r2SCAN run on ThSbAs in I4/mmm finished: formation enthalpy = -1.13 eV per atom
r2SCAN run on zeta′-Au₅Sn finished: formation enthalpy = -0.01 eV per atom [observed: formation enthalpy -34.8 kJ/mol, or -0.0601 eV/atom (ζ′, hcp)]